Calculated properties

Q: What does vdW-DF3-opt2 give for monoclinic tungsten sulfoselenide (WSeS) [Pc]?
A: The density is 8.47 g/cm³ and the energy above competing phases is 2 meV/atom.

Q: What does r2SCAN meta-GGA give for hexagonal HgTa<sub>4</sub>S<sub>8</sub> [P6<sub>3</sub>/mmc]?
A: The density is 7.36 g/cm³, the energy above competing phases is 37 meV/atom, the cohesive energy is 5.38 eV/atom and the states at Fermi level is 0.19 per eV per atom.

Task: estimate the r2SCAN meta-GGA result for monoclinic MnFe<sub>5</sub>Si<sub>4</sub> [C2/m].
Answer: density 7.14 g/cm³, energy above competing phases 32 meV/atom, cohesive energy 4.78 eV/atom and states at Fermi level 0.20 per eV per atom

Task: estimate the r2SCAN meta-GGA result for orthorhombic Pt<sub>2</sub>AlGe [Pmc2<sub>1</sub>].
Answer: density 12.75 g/cm³, energy above competing phases 17 meV/atom, cohesive energy 5.48 eV/atom and states at Fermi level 0.21 per eV per atom

Q: What does r2SCAN meta-GGA give for orthorhombic KC<sub>3</sub>H [Imma]?
A: The density is 1.82 g/cm³, the energy above competing phases is 196 meV/atom, the cohesive energy is 5.14 eV/atom and the states at Fermi level is 0.07 per eV per atom.

Task: estimate the r2SCAN meta-GGA result for monoclinic V<sub>3</sub>Ni<sub>10</sub>Ga [C2/m].
Answer: density 8.69 g/cm³, energy above competing phases 31 meV/atom, cohesive energy 4.75 eV/atom and states at Fermi level 0.57 per eV per atom

Task: estimate the r2SCAN meta-GGA result for MgGa2Si(BO3)4 [R-3].
Answer: density 4.17 g/cm³, energy above competing phases 86 meV/atom and cohesive energy 6.02 eV/atom

Task: estimate the r2SCAN meta-GGA result for cubic Bi<sub>3</sub>Cu<sub>3</sub>O<sub>11</sub> [Pn-3].
Answer: density 8.87 g/cm³, energy above competing phases 167 meV/atom, cohesive energy 3.63 eV/atom and states at Fermi level 0.14 per eV per atom

Q: What does r²SCAN+rVV10 give for orthorhombic Ta<sub>2</sub>Pt<sub>3</sub>Se<sub>4</sub>S<sub>4</sub> [Pbam]?
A: The density is 8.29 g/cm³, the energy above competing phases is 28 meV/atom and the cohesive energy is 5.24 eV/atom.

Task: estimate the r2SCAN meta-GGA result for W5Ni6Pd7 [Pmmm].
Answer: density 13.75 g/cm³, energy above competing phases 52 meV/atom, cohesive energy 5.38 eV/atom and states at Fermi level 0.54 per eV per atom

When CuGaSe2 (I-42d) is measured, the density is 5.56 g/cm³ (chalcopyrite) and the cohesive energy is 3.456 eV per atom (mass spectrometry).
Q: What does r2SCAN meta-GGA give for chalcopyrite copper gallium diselenide [I-42d]?
A: The density is 5.55 g/cm³, the energy above competing phases is -43 meV/atom and the cohesive energy is 3.52 eV/atom.

Task: estimate the r²SCAN+rVV10 result for hexagonal ordered In<sub>0.25</sub>Al<sub>0.75</sub>S [P6<sub>3</sub>/mmc].
Answer: density 2.91 g/cm³, energy above competing phases 137 meV/atom and cohesive energy 4.19 eV/atom

Task: estimate the r2SCAN meta-GGA result for rhombohedral CaZr<sub>3</sub>C<sub>2</sub>N<sub>2</sub> [R-3m].
Answer: density 5.76 g/cm³, energy above competing phases 22 meV/atom, cohesive energy 6.85 eV/atom and states at Fermi level 0.09 per eV per atom

Experiment gives MoGe2 (β, MoSi2 type, I4/mmm) a density of 8.91 g/cm³ (X-ray).
Task: estimate the r2SCAN meta-GGA result for orthorhombic molybdenum digermanide.
Answer: density 8.49 g/cm³, energy above competing phases -78 meV/atom, cohesive energy 4.60 eV/atom and states at Fermi level 0.10 per eV per atom

Task: estimate the rev-vdW-DF2 result for trigonal Ca<sub>2</sub>HfP<sub>2</sub>Se [P-3m1].
Answer: density 5.01 g/cm³, energy above competing phases 38 meV/atom and states at Fermi level 0.08 per eV per atom

Q: What does r2SCAN meta-GGA give for cubic Ba<sub>2</sub>ScReO<sub>6</sub> [Fm-3m]?
A: The density is 7.35 g/cm³, the energy above competing phases is -39 meV/atom, the cohesive energy is 6.22 eV/atom and the states at Fermi level is 0.38 per eV per atom.

Task: estimate the r²SCAN+rVV10 result for monoclinic NiTiF<sub>8</sub> [C2].
Answer: density 3.80 g/cm³, energy above competing phases 6 meV/atom and cohesive energy 4.32 eV/atom

Task: estimate the r2SCAN meta-GGA result for tetragonal Sr<sub>3</sub>Ga<sub>2</sub>O<sub>6</sub> [I4/mmm].
Answer: density 5.53 g/cm³, energy above competing phases 16 meV/atom and cohesive energy 5.20 eV/atom

Q: What does DFT (PBEsol) give for orthorhombic Ni<sub>9</sub>Al<sub>6</sub>Si<sub>10</sub> [Imm2]?
A: The density is 4.94 g/cm³, the energy above competing phases is 21 meV/atom and the states at Fermi level is 0.23 per eV per atom.

Measurements on NdGaO3 (Pnma) find a density of 7.57 g/cm³ (orthorhombic, single crystal).
Q: What does r2SCAN meta-GGA give for orthorhombic perovskite neodymium gallate?
A: The density is 7.52 g/cm³ and the energy above competing phases is 0 meV/atom.

Q: What does r2SCAN meta-GGA give for trigonal Hf<sub>9</sub>SbTe<sub>17</sub> [P3m1]?
A: The density is 7.48 g/cm³, the energy above competing phases is 29 meV/atom, the cohesive energy is 4.58 eV/atom and the states at Fermi level is 0.17 per eV per atom.

Task: estimate the r2SCAN meta-GGA result for tetragonal Zr<sub>8</sub>Al [I4/mmm].
Answer: density 6.25 g/cm³, energy above competing phases 47 meV/atom, cohesive energy 5.55 eV/atom and states at Fermi level 0.92 per eV per atom

In the lab, AlN (P63mc) shows a density of 3.3 g/cm³ (ceramic, 99% purity) and a cohesive energy of 5.835 eV per atom (wurtzite).
Task: estimate the r2SCAN meta-GGA result for wurtzite AlN [P63mc].
Answer: density 3.27 g/cm³, energy above competing phases -1623 meV/atom and cohesive energy 5.82 eV/atom

Q: What does r²SCAN+rVV10 give for monoclinic Li<sub>2</sub>Si<sub>7</sub>As<sub>6</sub> [C2/m]?
A: The density is 3.38 g/cm³, the energy above competing phases is 22 meV/atom and the cohesive energy is 3.90 eV/atom.